Simulation summary

According to r2SCAN+rVV10, Cu2MnTe2 (C2/m) has a density of 6.22 g/cm^3, an E_hull (compound itself excluded from the hull) of 33 meV/atom and an atomization energy per atom of 3.58 eV per atom.
At the r2SCAN+rVV10 level, AgAuTe (Pc) shows a density of 9.76 g/cm^3 and an atomization energy per atom of 3.23 eV per atom.